Simulation summary

crystal, space group, case, functional, DOS within ~0.4 eV of EF [states/eV per atom]
CsF2, I4/mmm, "K substituting for Cs, 20% K", DFT (PBEsol), 0.539